{"formula": "Ni₂SrBaSi₂", "sg": "P4mm", "case": "in the BaCaNi₂Si₂ lattice", "xc": "rev-vdW-DF2", "electronic DOS in a window of about ±0.2 eV centered on the Fermi energy [states/eV per atom]": 0.763}